DFT results

Crystal	Case	Theory	Remark	Energy of the quartet relative to the doublet [kJ/mol]
gaseous Zr(OH)	-	PBE0-D3(BJ)	-	3.0
gaseous Co(EtCp)2	-	r2SCAN-D4//PBE0-D3(BJ)	a ground state's spin is unsure	62.9
gaseous Ru(mmp)3	mmp: 1-methoxy-2-methyl-2-propoxo	PBE0-D3(BJ)	-	26.4
gaseous TaMe2	-	r2SCAN-D4//PBE0-D3(BJ)	a ground state's spin is unsure	8.3
gaseous Co(dmae)2	dmae: 2-dimethylaminoethoxo	PBE0-D3(BJ)	-	11.1
gaseous IrI4	-	ωB97M-V//PBE0-D3(BJ)	-	40.8
gaseous Co(MeCp)2	-	ωB97M(2)//PBE0-D3(BJ)	a ground state's spin is unsure	146.2
gaseous Ir(N(CH3)2)F5	-	PW6B95-D3(BJ)//ωB97X-D3(BJ)	spin-contaminated; strong spin-orbit coupling is left out	25.6